First-principles data

When orthorhombic Mg$_2$AlSi$_2$ (space group Immm) (ε_[010] = +1.6%, uniaxial) is calculated with v2-sregTM, the density of states N(E) averaged over approximately E$_F$ ± 0.2 eV is 0.352 states/eV per atom.